Computed values

Task: estimate the DFT (PBEsol) result for arsenic at the germanium position in Fe$_{6}$AlGe (P4/mmm, tetragonal) (1/4 substitution).
Answer: substitution energy E$_{sub}$ 0.37 eV

Q: What does PET-MAD-S 1.6 (machine-learned potential) give for aluminum at the zinc position (7-fold site) in La$_{2}$Zn$_{6}$Ge$_{3}$ (P$\bar{6}$2m, hexagonal) (1/18 substitution)?
A: The substitution energy E$_{sub}$ is 0.13 eV.